First-principles data

| Crystal | Case | Theory | Remark | ΔE$_{seg}$ for the most stable segregation site, bulk Cu substitutional reference (negative = attractive) [eV] |
|---|---|---|---|---|
| Hf solute at the Σ3 (112)[1-10] STGB in fcc Cu | one impurity atom per 0.63 nm² | r²SCAN | this method missed its lab check | -0.58 |